DFT results

intermetallic Ni5Ru3 [Amm2] / DFT (PBEsol) / N(E) within ~0.4 eV of E_F: 1.566 states/eV per atom / ΔE_mix vs. P63/mmc Ru and P63/mmc Ni: 102.1 meV atom⁻¹
intermetallic Pd2In3 [P-3m1], Ti(In) (11-fold site), 16.7% Ti / DFT (PBEsol) / N(E) within ~0.4 eV of E_F: 0.438 states/eV per atom
inverse Heusler CoFe2Si [F-43m] / DFT (PBEsol) / N(E) within ~0.4 eV of E_F: 0.572 states/eV per atom / spin polarization ratio near the Fermi energy: 6.09 % / largest on-site spin moment: 2.630 μB
intermetallic Ba3Pt7Cu2 [R-3m], V(Ba) (q = 0) (20-fold site), 36-atom cell / DFT (r2SCAN) / N(E) within ~0.4 eV of E_F: 0.437 states/eV per atom
Mn3FeS6 (manganese iron sulfide) [R-3], Ti(Mn) (site 1 of 2), 1 in 9 / DFT (PBEsol) / N(E) within ~0.4 eV of E_F: 0.545 states/eV per atom / spin polarization ratio near the Fermi energy: -21.85 % / total spin moment m_s of the cell: 18.79 μB / largest on-site spin moment: 2.333 μB
intermetallic Sr2Al3 [Cmcm] / BLYP / N(E) within ~0.4 eV of E_F: 0.654 states/eV per atom
Sc3BiC (scandium bismuth carbide) [R-3m] / optB88-vdW / N(E) within ~0.4 eV of E_F: 0.713 states/eV per atom
W2TiMoTe8 [P3m1], Nb substituting for W (site 1 of 2), 1 in 6 / BEEF-vdW / N(E) within ~0.4 eV of E_F: 0.387 states/eV per atom
intermetallic Rh3CuAl2 [P4/mmm], V(Rh) (q = 0) (14-fold site), 24-atom cell / BEEF-vdW / N(E) within ~0.4 eV of E_F: 0.498 states/eV per atom
Hf5Se4 (hafnium selenide) [I4/m] / DFT (r2SCAN) / N(E) within ~0.4 eV of E_F: 0.485 states/eV per atom
CaAu6Si2 (calcium gold silicide) [P4/mmm], Pt(Au) (14-fold site), 1 in 24 / vdW-DF-cx / N(E) within ~0.4 eV of E_F: 0.276 states/eV per atom
intermetallic Ta2Pt9Al [P4/mmm] / hybrid DFT (HSE06) / N(E) within ~0.4 eV of E_F: 0.470 states/eV per atom
intermetallic Zr4RuRh [P4/mmm] / MS1 / N(E) within ~0.4 eV of E_F: 0.839 states/eV per atom
TaSe4 (tantalum selenide) [C2/c] / DFT (PBEsol) / N(E) within ~0.4 eV of E_F: 0.271 states/eV per atom
rhombohedral perovskite LaNiO3 / SOGGA / N(E) within ~0.4 eV of E_F: 0.372 states/eV per atom / spin polarization ratio near the Fermi energy: -24.33 % / largest on-site spin moment: 0.472 μB
SrLaRh2N2 (strontium lanthanum rhodium nitride) [P-4m2] / HISS / N(E) within ~0.4 eV of E_F: 0.280 states/eV per atom
BaMgAg [I4/mmm], neutral Mg vacancy, 30-atom cell / DFT (PBEsol) / N(E) within ~0.4 eV of E_F: 0.761 states/eV per atom
V4AlS8 [F-43m], Br substituting for S (4-fold site), 1 in 16 / DFT (PBEsol) / N(E) within ~0.4 eV of E_F: 0.523 states/eV per atom / spin polarization ratio near the Fermi energy: 9.41 % / total spin moment m_s of the cell: 2.906 μB / largest on-site spin moment: 0.672 μB
ordered NbWS3.5Te0.5 [P3m1] / HSE06+D3(BJ) / N(E) within ~0.4 eV of E_F: 0.385 states/eV per atom
W2MoReS8 [Imm2], neutral Mo interstitial, 24-atom cell / GFN1-xTB (tight binding) (remark: doubtful: the cells may differ in a second way, such as a distortion that only some of them made, so their differences needn't come from the stated change) / N(E) within ~0.4 eV of E_F: 0.402 states/eV per atom
2H-Ag, Sb(Ag), 2.08% Sb / DFT (r2SCAN) / N(E) within ~0.4 eV of E_F: 0.257 states/eV per atom
intermetallic Ca3ZnAl3Sn2 [P31m], Sb(Sn), 1 in 12 / DFT (r2SCAN) / N(E) within ~0.4 eV of E_F: 0.320 states/eV per atom
NbCo5 [F-43m], neutral Co vacancy (6-fold site), 24-atom cell / HSE12s / N(E) within ~0.4 eV of E_F: 0.395 states/eV per atom / spin polarization ratio near the Fermi energy: -30.32 % / total spin moment m_s of the cell: 31.09 μB / largest on-site spin moment: 2.159 μB
Cu2ZnO4 (copper zinc oxide) [R3m], Au(Zn) (6-fold site), 1 in 4 / r²SCAN+SOC / N(E) within ~0.4 eV of E_F: 0.835 states/eV per atom
Ca2Ir2GaSi (calcium iridium gallium silicide) [P4mm], Na(Ca) (8-fold site), 1 in 8 / DFT (r2SCAN) / N(E) within ~0.4 eV of E_F: 0.345 states/eV per atom
BiCCaLa2 [P4/mmm] / DFT (PBEsol) / N(E) within ~0.4 eV of E_F: 0.557 states/eV per atom
Al5As3InP3 [P3m1], Sn(Al) (site 4 of 5), 6.67% Sn / DFT-LDA / N(E) within ~0.4 eV of E_F: 0.270 states/eV per atom
Mg12InSn3 [P4/mmm] / hybrid DFT (HSE06) / N(E) within ~0.4 eV of E_F: 0.300 states/eV per atom
intermetallic NbPd2Al3 [P4/mmm] / DFT (PBEsol) / N(E) within ~0.4 eV of E_F: 0.373 states/eV per atom
BaSi2 [R-3m], Sr substituting for Ba, 1 in 8 / PBEsol+D3(BJ) / N(E) within ~0.4 eV of E_F: 0.331 states/eV per atom
IrPdNi2Si2 (iridium palladium nickel silicide) [P4mm], Pd(Ni) (q = 0), 24-atom cell / hybrid DFT (HSE06) / N(E) within ~0.4 eV of E_F: 0.260 states/eV per atom
intermetallic SrMg2ScAu4 [R-3m] / DFT-LDA / N(E) within ~0.4 eV of E_F: 0.536 states/eV per atom